DFT results

| crystal | space group | case | method | remark | change in work of separation per Fe solute atom vs. the undoped crystal, without surface relaxation [eV] | critical stress σ$_{c}$ for rigid cleavage, estimated at the r²SCAN peak-stress opening [GPa] | estimated change in peak cohesive stress (σ$_{max}$ − σ$_{max}$,pure)/σ$_{max}$,pure at the r2SCAN peak-traction opening [%] |
|---|---|---|---|---|---|---|---|
| cobalt disilicide | Fm$\bar{3}$m | cleavage fracture on a (111) plane decorated with Fe_Co substitutional defects, fluorite-type structure, 2.05 Fe per nm² or 1 per 4 primitive cells of the plane, neutral cell, cut between atomic planes 1.53 Å apart, with Si outermost on both sides | RPBE on rescaled r2SCAN geometries | not checked against measurements; may be of another magnetic state | -0.06 | 25.1 | -0.4 |